Calculated properties

When wurtzite Al0.67Sc0.33N alloyed with Zn and Hf at 2.08% and 2.08% of the cation sites, respectively (stress-free, one quasi-random Al30Sc16HfZnN48 cell) is calculated with r2SCAN+rVV10, the mean atomic charge of Al from Bader analysis is 2.49 e, the mean atomic charge of Sc from Bader analysis is 1.88 e, the mean atomic charge of Zn from Bader analysis is 1.07 e, the mean atomic charge of Hf from Bader analysis is 2.35 e and the mean atomic charge of N from Bader analysis is -2.26 e.
When orthorhombic Pca2_1 ZrO2:Al (6.25% of cation sites) with compensating vacancies on 1.56% and additional uncompensated vacancies on 1.56% of the O sites (stress-free, one quasi-random Zr30Al2O62 cell) is calculated with r2SCAN+rVV10, the mean atomic charge of Al from Bader analysis is 2.59 e, the mean atomic charge of Zr from Bader analysis is 2.65 e and the mean atomic charge of O from Bader analysis is -1.36 e.
When ZrO2 (polar orthorhombic, Pca2_1) co-doped with Al on 6.25% and Si on 3.12% of cation sites, with charge-compensating vacancies on 1.56% of the O sublattice (stress-free, one quasi-random Zr29Al2SiO63 cell) is calculated with r2SCAN+rVV10 (remark: the polar phase is strongly distorted), the mean atomic charge of Al from Bader analysis is 2.59 e, the mean atomic charge of Zr from Bader analysis is 2.69 e, the mean atomic charge of Si from Bader analysis is 3.32 e and the mean atomic charge of O from Bader analysis is -1.37 e.
When vacancy-compensated HfO2:Al (space group P42/nmc, 6.25 at.% Al on a cation basis, 1.56% of O sites empty, dopants successively filling neighboring cation planes ⊥ b of the polar phase) (stress-free, Hf30Al2O63 cell) is calculated with r2SCAN+rVV10, the mean atomic charge of Al from Bader analysis is 2.57 e, the mean atomic charge of Hf from Bader analysis is 2.74 e and the mean atomic charge of O from Bader analysis is -1.38 e.
We ran r2SCAN+rVV10 on AlN (wurtzite), Si content 12.5% of cation sites, compensating cation vacancies 4.17% of cation sites (stress-free, one quasi-random Al40Si6N48 cell) and found that its mean atomic charge of Al from Bader analysis is 2.50 e, its mean atomic charge of Si from Bader analysis is 3.15 e and its mean atomic charge of N from Bader analysis is -2.48 e.
When zinc blende Al0.67Sc0.33N with Mg on 2.08% of the cation sites and Hf on 2.08% of the cation sites (stress-free, one quasi-random Al30Sc16HfMgN48 cell) is calculated with r2SCAN+rVV10, the mean atomic charge of Al from Bader analysis is 2.48 e, the mean atomic charge of Sc from Bader analysis is 1.86 e, the mean atomic charge of Mg from Bader analysis is 1.69 e, the mean atomic charge of Hf from Bader analysis is 2.29 e and the mean atomic charge of N from Bader analysis is -2.26 e.
When Be/O co-substituted B1-Al0.75Sc0.25N (Be on 4.17% of cation sites, O on 4.17% of anion sites) (stress-free, one quasi-random Al34Sc12Be2N46O2 cell) is calculated with r2SCAN+rVV10, the mean atomic charge of Al from Bader analysis is 2.53 e, the mean atomic charge of Sc from Bader analysis is 1.90 e, the mean atomic charge of Be from Bader analysis is 1.74 e, the mean atomic charge of O from Bader analysis is -1.61 e and the mean atomic charge of N from Bader analysis is -2.37 e.
We ran r2SCAN+rVV10 on Sc-doped layered hexagonal AlN (16.7% of cation sites, layers held flat) (clamped to the wurtzite phase's (0001) plane at -1% biaxial strain, one quasi-random Al40Sc8N48 cell) and found that its mean atomic charge of Al from Bader analysis is 2.52 e, its mean atomic charge of Sc from Bader analysis is 1.84 e and its mean atomic charge of N from Bader analysis is -2.41 e.
When layered hexagonal AlN alloyed with Zn and Si (8.33% and 8.33% of the cation sublattice, respectively), flat layers imposed (stress-free, one quasi-random Al40Zn4Si4N48 cell) is calculated with r2SCAN+rVV10, the mean atomic charge of Al from Bader analysis is 2.53 e, the mean atomic charge of Zn from Bader analysis is 1.16 e, the mean atomic charge of Si from Bader analysis is 3.16 e and the mean atomic charge of N from Bader analysis is -2.46 e.
When antipolar orthorhombic (Pbca) HfO2 with Al on 12.5% of the cation sites and compensating vacancies on 3.12% of the O sites, with the dopants filling adjacent cation planes in turn, normal to the polar phase's b axis (stress-free, Hf28Al4O62 cell) is calculated with r2SCAN+rVV10, the mean atomic charge of Al from Bader analysis is 2.59 e, the mean atomic charge of Hf from Bader analysis is 2.72 e and the mean atomic charge of O from Bader analysis is -1.40 e.
When wurtzite AlN alloyed with In and Gd at 4.17% and 4.17% of the cation sites, respectively (stress-free, one quasi-random Al44In2Gd2N48 cell) is calculated with r2SCAN+rVV10, the mean atomic charge of Al from Bader analysis is 2.50 e, the mean atomic charge of In from Bader analysis is 1.54 e, the mean atomic charge of Gd from Bader analysis is 1.87 e and the mean atomic charge of N from Bader analysis is -2.43 e.
When zinc blende AlN with Ca on 8.33% of the cation sites and V on 4.17% of the cation sites (stress-free, one quasi-random Al42Ca4V2N48 cell) is calculated with r2SCAN+rVV10, the mean atomic charge of Al from Bader analysis is 2.49 e, the mean atomic charge of V from Bader analysis is 1.99 e, the mean atomic charge of Ca from Bader analysis is 1.41 e and the mean atomic charge of N from Bader analysis is -2.38 e.
When wurtzite Al0.75Sc0.25N alloyed with Hf at 8.33% of the metal sites and C at 8.33% of the non-metal sites (stress-free, one quasi-random Al32Sc12Hf4C4N44 cell) is calculated with r2SCAN+rVV10, the mean atomic charge of Al from Bader analysis is 2.48 e, the mean atomic charge of Hf from Bader analysis is 2.28 e, the mean atomic charge of Sc from Bader analysis is 1.88 e, the mean atomic charge of N from Bader analysis is -2.28 e and the mean atomic charge of C from Bader analysis is -2.70 e.
When zinc and vanadium co-doped AlN, rocksalt phase, at 8.33% and 4.17% of the cation sites, respectively (stress-free, one quasi-random Al42Zn4V2N48 cell) is calculated with r2SCAN+rVV10, the mean atomic charge of Al from Bader analysis is 2.54 e, the mean atomic charge of V from Bader analysis is 2.06 e, the mean atomic charge of Zn from Bader analysis is 1.22 e and the mean atomic charge of N from Bader analysis is -2.41 e.
When layered hexagonal (held flat) Al0.83Sc0.17N with compensating vacancies on 4.17% of the cation sites and compensating vacancies on 4.17% of the N sites (stress-free, one quasi-random Al38Sc8N46 cell) is calculated with r2SCAN+rVV10, the mean atomic charge of Al from Bader analysis is 2.51 e, the mean atomic charge of Sc from Bader analysis is 1.87 e and the mean atomic charge of N from Bader analysis is -2.40 e.
We ran r2SCAN+rVV10 on HfO2:Al,Sc (antipolar Pbca, Al = 6.25% of cations, Sc = 6.25% of cations, compensating V_O = 3.12% of O sites) (stress-free, one quasi-random Hf28Al2Sc2O62 cell) and found that its mean atomic charge of Al from Bader analysis is 2.60 e, its mean atomic charge of Hf from Bader analysis is 2.72 e, its mean atomic charge of Sc from Bader analysis is 2.12 e and its mean atomic charge of O from Bader analysis is -1.38 e.
When Zn/Hf co-doped zinc-blende AlN (4.17% Zn and 4.17% Hf, as fractions of cation sites) (stress-free, one quasi-random Al44Zn2Hf2N48 cell) is calculated with r2SCAN+rVV10, the mean atomic charge of Al from Bader analysis is 2.49 e, the mean atomic charge of Hf from Bader analysis is 2.30 e, the mean atomic charge of Zn from Bader analysis is 1.07 e and the mean atomic charge of N from Bader analysis is -2.42 e.
We ran r2SCAN+rVV10 on B-doped layered hexagonal Al0.67Sc0.33N (2.08% of cation sites, layers held flat) (stress-free, one quasi-random Al31Sc16BN48 cell) and found that its mean atomic charge of Al from Bader analysis is 2.51 e, its mean atomic charge of Sc from Bader analysis is 1.88 e, its mean atomic charge of B from Bader analysis is 2.21 e and its mean atomic charge of N from Bader analysis is -2.29 e.
We ran r2SCAN+rVV10 on layered hexagonal AlN alloyed with Mg and Si (12.5% and 12.5% of the cation sublattice, respectively), flat layers imposed (stress-free, one quasi-random Al36Mg6Si6N48 cell) and found that its mean atomic charge of Al from Bader analysis is 2.52 e, its mean atomic charge of Si from Bader analysis is 3.16 e, its mean atomic charge of Mg from Bader analysis is 1.71 e and its mean atomic charge of N from Bader analysis is -2.50 e.
We ran r2SCAN+rVV10 on zinc blende AlN with Dy on 16.7% of the cation sites (stress-free, one quasi-random Al40Dy8N48 cell) and found that its mean atomic charge of Al from Bader analysis is 2.48 e, its mean atomic charge of Dy from Bader analysis is 1.85 e and its mean atomic charge of N from Bader analysis is -2.38 e.
When Sc-doped layered hexagonal AlN (33.3% of cation sites, layers held flat) (clamped to the wurtzite phase's (0001) plane at 0% biaxial strain, one quasi-random Al32Sc16N48 cell) is calculated with r2SCAN+rVV10, the mean atomic charge of Al from Bader analysis is 2.52 e, the mean atomic charge of Sc from Bader analysis is 1.85 e and the mean atomic charge of N from Bader analysis is -2.29 e.
We ran r2SCAN+rVV10 on wurtzite AlN with Gd on 8.33% of the cation sites ((0001) film at +1% biaxial strain, one quasi-random Al44Gd4N48 cell) and found that its mean atomic charge of Al from Bader analysis is 2.49 e, its mean atomic charge of Gd from Bader analysis is 1.88 e and its mean atomic charge of N from Bader analysis is -2.44 e.
We ran r2SCAN+rVV10 on wurtzite AlN with 12.5% Sc on the cation sublattice (stress-free, one quasi-random Al42Sc6N48 cell) and found that its mean atomic charge of Al from Bader analysis is 2.50 e, its mean atomic charge of Sc from Bader analysis is 1.88 e and its mean atomic charge of N from Bader analysis is -2.42 e.
When zinc blende AlN with substitutional O on 6.25% of anions, charge-compensated by cation vacancies on 2.08% of the cation sublattice (stress-free, Al47N45O3 cell) is calculated with r2SCAN+rVV10, the mean atomic charge of Al from Bader analysis is 2.50 e, the mean atomic charge of N from Bader analysis is -2.49 e and the mean atomic charge of O from Bader analysis is -1.75 e.
We ran r2SCAN+rVV10 on calcium and silicon co-doped AlN, rocksalt phase, at 4.17% and 4.17% of the cation sites, respectively (stress-free, one quasi-random Al44Ca2Si2N48 cell) and found that its mean atomic charge of Al from Bader analysis is 2.54 e, its mean atomic charge of Si from Bader analysis is 3.13 e, its mean atomic charge of Ca from Bader analysis is 1.36 e and its mean atomic charge of N from Bader analysis is -2.52 e.
When tetragonal P42/nmc HfO2 with Al and Ta substituting 6.25% and 6.25% of the cations, respectively (clamped to the polar phase's (001) plane at 0% biaxial strain, in its own lowest orientation, one quasi-random Hf28Al2Ta2O64 cell) is calculated with r2SCAN+rVV10 (remark: the tetragonal cell is distorted, and is tetragonal only on average), the mean atomic charge of Al from Bader analysis is 2.59 e, the mean atomic charge of Hf from Bader analysis is 2.73 e, the mean atomic charge of Ta from Bader analysis is 3.04 e and the mean atomic charge of O from Bader analysis is -1.37 e.
We ran r2SCAN+rVV10 on Mg/O co-substituted B1-Al0.67Sc0.33N (Mg on 2.08% of cation sites, O on 2.08% of anion sites) (stress-free, one quasi-random Al31Sc16MgN47O cell) and found that its mean atomic charge of Al from Bader analysis is 2.52 e, its mean atomic charge of Sc from Bader analysis is 1.89 e, its mean atomic charge of Mg from Bader analysis is 1.71 e, its mean atomic charge of N from Bader analysis is -2.31 e and its mean atomic charge of O from Bader analysis is -1.65 e.
We ran r2SCAN+rVV10 on wurtzite AlN with 33.3% Lu on the cation sublattice ((0001) film at -3% biaxial strain, one quasi-random Al32Lu16N48 cell) and found that its mean atomic charge of Al from Bader analysis is 2.49 e, its mean atomic charge of Lu from Bader analysis is 1.90 e and its mean atomic charge of N from Bader analysis is -2.29 e.
We ran r2SCAN+rVV10 on zinc blende AlN doped with 33.3% Nd on the cation sites (stress-free, one quasi-random Al32Nd16N48 cell) and found that its mean atomic charge of Al from Bader analysis is 2.47 e, its mean atomic charge of Nd from Bader analysis is 1.81 e and its mean atomic charge of N from Bader analysis is -2.25 e.
When h-BN-like AlN with 18.8% Si and 6.25% compensating vacancies on the cation sublattice, constrained to be planar (stress-free, one quasi-random Al36Si9N48 cell) is calculated with r2SCAN+rVV10, the mean atomic charge of Al from Bader analysis is 2.53 e, the mean atomic charge of Si from Bader analysis is 3.16 e and the mean atomic charge of N from Bader analysis is -2.49 e.
We ran r2SCAN+rVV10 on wurtzite Al0.75Sc0.25N alloyed with Ca and Si at 2.08% and 2.08% of the cation sites, respectively (stress-free, one quasi-random Al34Sc12SiCaN48 cell) and found that its mean atomic charge of Al from Bader analysis is 2.49 e, its mean atomic charge of Sc from Bader analysis is 1.88 e, its mean atomic charge of Ca from Bader analysis is 1.42 e, its mean atomic charge of Si from Bader analysis is 3.13 e and its mean atomic charge of N from Bader analysis is -2.33 e.
We ran r2SCAN+rVV10 on layered hexagonal (held flat) AlN with La on 8.33% of the cation sites (clamped to the wurtzite phase's (0001) plane at +3% biaxial strain, one quasi-random Al44La4N48 cell) and found that its mean atomic charge of Al from Bader analysis is 2.51 e, its mean atomic charge of La from Bader analysis is 1.77 e and its mean atomic charge of N from Bader analysis is -2.45 e.